Computed values

MnAl3 (P42/mnm), (100) surface, 6.2 Å film
functional: HSE
net magnetic moment μ: 0.79 Bohr magnetons per atom